Mg$_{4}$IrRhSn$_{2}$ [P$\bar{6}$m2]; PET-OMAD-S (machine-learned potential); lowest optical phonon at the zone centre (negative if imaginary) 64.06 cm⁻¹
CsNbI6 [R-3m]; DFT-HSE06; calculated smallest direct gap 1.405 eV
GeC2O4 [C2/c]; DFT-HSE06; calculated smallest direct gap 4.075 eV
SrPb3Se4 [Cmmm], on the lattice of SrPb3S4; DFT-r2SCAN; mean distance to the nearest neighbour 2.997 Å; mean distance from the Se site to its 6 nearest neighbours 2.999 Å